HSE predicts that PbTa2O2F8 (P-1) (remark: doubtful: it includes the strain energy of another functional's geometry) has a ΔEf of -3.03 eV/atom.
r²SCAN predicts that NbCo2Ag (Fm-3m) has a ΔEf of 0.26 eV/atom.
GGA-PBEsol gives Co2Cu2Ni (P-1) (P-1 configuration, 50% heteroatomic pairs) a ΔEf of 0.11 eV/atom.
AM05 gives Ni3AgCu4In4 (P3m1) (remark: doubtful: it includes the strain energy of another functional's geometry) a ΔEf of 0.08 eV/atom.
HSE gives W3GaC2 (P63/mmc) a ΔEf of 0.19 eV/atom.
PET-OMat-S (machine-learned potential) gives Cu6In2SnSb (P-6m2) a ΔEf of 0.08 eV/atom.
GGA-PBEsol gives InGa3BP5 (R3m) a ΔEf of -0.17 eV/atom.
rMS-RPBEl gives Y2BiN2 (I4/mmm) a ΔEf of -0.71 eV/atom.
HSE predicts that Ni2Mo2Si3Ge (P4mm) has a ΔEf of -0.11 eV/atom.
PET-OMat-S (machine-learned potential) gives Mg2La2Pt3 (R-3m) a ΔEf of -0.87 eV/atom.
rVV10 gives C14H8S2 (P21/c) a ΔEf of -0.05 eV/atom.
r²SCAN predicts that Al2CuAgO4 (P-6m2) has a ΔEf of -2.28 eV/atom.
GGA-PBEsol predicts that Si5Ge4Sn (Imm2) has a ΔEf of 0.05 eV/atom.
r²SCAN gives LaY4Cd5 (P4/mmm) a ΔEf of -0.41 eV/atom.
r2SCAN+rVV10 predicts that FrTlMnF5 (Pmmm) has a ΔEf of -2.74 eV/atom.
r2SCAN+D3(BJ)+SOC gives C5H7Br2N5 (Pnma) a ΔEf of -0.26 eV/atom.